Within r²SCAN, the (001) surface of LiPF6 (space group Fm-3m) (14.6 Å film) is found to have an EA of 1.51 eV. The (010) surface of CaCuBi (space group Pnma) (11.5 Å film) was studied in MS1, where its EA equals 3.30 eV. Within TM, a (001) slab of orthorhombic BaNCOI (space group Pnma) (film 11.8 angstroms in thickness) (remark: doubtful: the result may have an error that comes from the set-up or the analysis) is found to have an EA of 1.85 eV. A (11-20) slab of trigonal CuMgAs (space group P3m1) (film 4.1 angstroms in thickness) was studied in PBEsol, where its EA equals 4.07 eV. The (10-11) surface of SrMn2F6 (space group P-31m) (7.0 Å film) was studied in PBEsol, where its EA equals 2.44 eV. Within HISS+SOC, a (001) slab of monoclinic GaBaLiP2 (space group C2/m) (film 8.3 angstroms in thickness) is found to have an EA of 1.91 eV. The (100) surface of TiVO4 (space group I41md) (9.7 Å film) was studied in HSE06 (remark: doubtful), where its EA equals 5.09 eV. A (11-20) slab of trigonal AlGa3PSb3 (space group P3m1) (film 6.3 angstroms in thickness) was studied in r²SCAN, where its EA equals 4.53 eV.